Crystal & Space group & System & Functional & Result \\
\hline
Mo1 N3 Ta2 & R32, #155 & - & LDA & density of states within about 0.4 eV of the Fermi level 0.370 states/eV per atom \\
S3 Se3 Sn4 Te2 & P3m1, #156 & - & rVV10 & density 5.373 g/cm³; mean distance to the nearest neighbour 2.754 Å; lattice constant a 7.885 Å; lattice constant c 6.102 Å; mean distance from S to its 3 nearest neighbours 2.692 Å; mean distance from Te to its 3 nearest neighbours 2.942 Å \\
Hf2AlN3 & Immm & - & r²SCAN & formation energy -1.55 eV/atom \\
C1 Mo2 & P$\bar{3}$1m, #162 & - & GGA-PBEsol & density of states within about 0.2 eV of the Fermi level 0.641 states/eV per atom \\
Hg2Zn3SSe4 & R3m & +3.6% biaxial strain in the (11-20) plane & HSE06 & calculated smallest direct gap 0.490 eV; energy relative to the unstrained cell 20.57 meV/atom; mean in-plane stress, positive in tension 3.616 GPa \\
Fe1 Si1 & Pm$\bar{3}$m, #221 & ε$_{biax}$ = -2% in the (110) plane & GGA-PBEsol & volume 10.0 Å³/atom \\
Au1 Ba2 Cu1 & R3m, #160 & - & WC & calculated band gap 0.00 eV \\
LiAgAl2 & P4/mmm & - & HSEsol & density of states within about 0.2 eV of the Fermi level 0.270 states/eV per atom; mean Fermi velocity 8.053 10⁵ m/s \\